Formula, Symmetry, System, Method, Remark, Result, measured
AlCu2InO4, C2/m, +0.5% uniaxial strain along [100], PBEsol, -, calculated E_g (direct) 1.156 eV, -
Al2PSb, R3m, -, PBEsol, -, cell parameter a 4.106 angstrom; cell parameter along the c axis 20.24 angstrom; ρ_calc 3.485 g cm⁻³; nearest-neighbor distance averaged over all atoms 2.450 angstrom; shortest Sb–neighbor distance in the first coordination shell 2.591 angstrom; maximum distance from Sb to its first-shell neighbors 2.657 angstrom, -
2H-SiC, P63mc, "+2.4% biaxial strain in the (10-10) plane, other dimensions held", GFN1-xTB (tight binding), -, hole eff. mass (directional harmonic avg.) 1.006 m_0; E_strained − E_unstrained 19.74 meV atom⁻¹; average in-plane stress (σ_xx + σ_yy)/2 (tensile > 0) 11.09 GPa, "unstrained SiC (4H, P63mc): hole mass = 1 m_e (density-of-states)"
Ge3N8Si3, R3, -, PBEsol, doubtful: it includes the strain energy of another functional's geometry, ΔH_f -0.6 eV atom⁻¹, -
VPt2Si3, Pmc21, +3% biaxial strain in the (001) plane, MACE-MPA-0 (machine-learned potential), -, E_strained − E_unstrained 22.57 meV atom⁻¹; average in-plane stress (σ_xx + σ_yy)/2 (tensile > 0) 7.835 GPa, -
HfSe8Ti2V, Pmmm, -, PBE, -, net magnetic moment μ 0.1 Bohr magnetons per atom, -
Hf2Si4TiZr, Pmm2, -, PET-OMat-S (machine-learned potential), -, atomic volume 17 A^3/atom, -
RbCuF3, Pm-3m, on the lattice of RbMnF3, LDA, -, nearest-neighbor distance averaged over all atoms 2.241 angstrom; average distance from the Cu site to its 6 nearest neighbors 2.069 angstrom, -
MoSi4W, P2, +3% biaxial strain in the (001) plane, PBEsol, doubtful, E_strained − E_unstrained 29.14 meV atom⁻¹, -
Al3Cu, I4/mmm, -, PBE+D3(BJ), without LO-TO splitting, ω_max(Γ) 352 cm-1, -
LiAuS2, Pnnm, -, WC, -, hole eff. mass (directional harmonic avg.) 1.012 m_0, -
Ga4SSeTe2, P3m1, -, PBEsol+D3(BJ), -, atomic volume 25 A^3/atom, -
CdLi2Pb, Fm-3m, -, r²SCAN, -, lowest zone-center optical phonon frequency (negative if imaginary) 67.82 cm-1, -
BaHf2O6Sr, Imm2, +2.25% shear strain between [100] and [010], MS2, doubtful, hole eff. mass (directional harmonic avg.) 2.123 m_0, -
CO4Si, Cmmm, -, MACE-MPA-0+D3(BJ) (machine-learned potential), -, atomic volume 8 A^3/atom, -
Al6PAs3Sb2, P3m1, at 2 GPa, PBE, -, CBM effective mass 0.15 m_0, -